First-principles data

Crystal, Space group, Case, Method, Calculated energy gap [eV]
GaAl2Ag3Sc3Li3, Imm2, +1% biaxial strain in the (001) plane, LDA, 0.00
RhSb, P6_3/mmc, -, HISS, 0.00